At the DFT (r2SCAN) level, orthorhombic Hf5Ru6Sn in #71 shows a number of 5p electrons per tin atom in filled states of 2.7 and an E_F-referenced center of mass of the occupied Sn 5p partial DOS of -4.30 eV.
According to DFT (r2SCAN), tetragonal In4Rh5Ta in #123 has a bare plasma frequency ω_pl of 4.43 eV, an rms Fermi velocity ⟨v_F²⟩^(1/2) of 5.01 ×10⁵ m/s, an electrical resistivity times electron MFP of 14.5 ×10⁻¹⁶ Ω m², a smallest intraband plasma frequency of 4.11 eV, a maximum Drude plasma frequency of 4.99 eV and a resistivity scaling figure of merit ρλ for the best axis of 13.4 ×10⁻¹⁶ Ω m².
At the DFT (r2SCAN) level, Zr5In3 in Fmmm shows an average volume per atom of 22 Å3/atom.
At the DFT (r2SCAN) level, cubic CrFrN2 in #227 shows an average volume per atom of 18 Å3/atom.